* AlN(10-10), with one OH on each top Al and one H on each top N, after replacing 2.2 OH per nm² by Cl, 0.93 nm² supercell: r2SCAN+rVV10 (remark: the starting surface has a lower form) mean QTAIM (Bader) atomic charge in the starting surface, surface Al subsequently bonded to 1 added Cl 2.52 e, mean atoms-in-molecules (AIM) Bader charge after the modification for surface Al having 1 added Cl in its coordination shell 2.50 e, initial mean bond distance to back-bonded N neighbours, intact bonds, for surface Al that takes up 1 added Cl 1.893 Å, avg. Al-N back bond length, modified surface, intact bonds, surface Al with 1 added Cl 1.887 Å
* H-transfer step from adsorbed CH3NC(CH3)NCH to the Ru(10-15) surface, CH3NC(CH3)NCH* → CH3NC(CH3)NC* + H*: r2SCAN+rVV10//rev-vdW-DF2 (remark: the same calculation in rev-vdW-DF2 missed its lab check) transition-state energy relative to the adsorbed reactant 0.37 eV
* Cl on O's site in amorphous In-Zn oxide (In:Zn = 1:5), at an O site originally bonded to Zn at 1.96 Å, Zn at 1.98 Å, Zn at 2.00 Å, In at 2.23 Å: r²SCAN (remark: a learned potential made the glass; not checked against measurements; one site in one model; in a larger cell the conduction band may take its electrons; includes a lasting rearrangement of the glass) (+/−) thermodynamic transition level below the conduction band edge -1.73 eV
* amorphous InGaZnO4 of low density (5.53 g/cm³), O atom (bonded to 2 In, 1 Ga and 1 Zn; 2.73 Å from the defect) at interstitial H (charge +1; as a hydroxyl; nearest metals Zn at 2.4 Å, Zn at 2.4 Å, Zn at 2.4 Å, Ga at 2.4 Å and In at 2.7 Å): HSE06 on r2SCAN geometries (remark: such values missed their lab check; a learned potential made the glass) ¹⁷O quadrupolar coupling constant C_Q 2.70 MHz
* gas-phase reaction TeF2 + H2O → TeF(OH) + HF: CCSD(T)//PBE0-D3(BJ) (remark: not checked against measurements) reaction enthalpy ΔH_r at T = 298 K -1.5 kJ/mol
* LiRuIn2 [Fm-3m]: LAK (remark: not checked against measurements) areal ballistic conductance for transport normal to the (001) plane 0.766 ×10¹⁵ S/m², areal ballistic conductance for transport normal to the (110) plane 0.756 ×10¹⁵ S/m², areal ballistic conductance for transport normal to the (111) plane 0.745 ×10¹⁵ S/m², orientation-averaged ballistic conductance per unit area 0.758 ×10¹⁵ S/m²
* the reaction N2* → 2 N* on Al-terminated Al3Ta(110): optB88-vdW//rev-vdW-DF2 (remark: not checked against measurements) Δ_rE for separately adsorbed species -1.74 eV
* the reaction SiF2N(CH3)2* → N(CH3)2* + SiF2* on Si-terminated hexagonal MoSi2(10-11): harmonic transition-state theory on rev-vdW-DF2 (remark: this method missed its lab check on barriers) log10(k_1/s⁻¹), forward step, T = 200 °C 6.0, log10(k_1/s⁻¹), forward step, T = 300 °C 7.3, log10(k_1/s⁻¹), forward step, T = 400 °C 8.2, log10 of the reverse rate constant in s⁻¹ at 300 °C, per site at unit coverages 6.9
* Rh [Fm-3m], Ar trapped at a vacancy, Ar next to 12 Rh: RPBE on rescaled r2SCAN geometries (remark: not checked against measurements; the small cell strains the interstitial, raising its energy) interstitial Ar–vacancy binding energy without zero-point correction (positive = attractive) 6.78 eV, E_b(Ar–vacancy) for interstitial Ar (positive = bound, incl. r²SCAN ZPE) 6.81 eV
* w-AlN:In with In at 16.7% of cation sites, (0001) film, 0% biaxial strain, one Al40In8N48 SQS: PBEsol (remark: not checked against measurements) cell length a 3.179 Å, c-axis lattice parameter 5.112 Å
* amorphous In-Zn-O with In:Zn = 5:1, In atom (bonded to 5 O; 2.72 Å from the defect) at interstitial H (charge -1; as a hydroxyl; nearest metals In at 2.4 Å, In at 2.7 Å, In at 2.7 Å, In at 2.7 Å and In at 2.8 Å): HSE06 on r2SCAN geometries (remark: such values missed their lab check, which had only other elements; a learned potential made the glass; it may ionize in a larger cell; metals trap two of the electrons, and in HSE06 such forms are almost never as stable as charge +1) QCC C_Q for In-115 173 MHz
* hydroxyl-terminated α-Al2O3(0001) at a bridging OH coverage of 15.3 nm⁻², C atom (in C2H6AlO3; bonded to 3 H and Al) of the adsorbed product of the step O-AlMe2* + O3 → O-AlMe(OOOMe)* (earlier: AlMe3 monomer binds at O-H and loses Me as CH4), coverage = 0.73/nm2: PBEsol ΔSCF on r2SCAN+rVV10 geometries (remark: not checked against measurements; the product may have lower forms) C 1s core-level shift (CLS) referenced to C coordinated by 3 H and Al in the free AlMe3 molecule -2.27 eV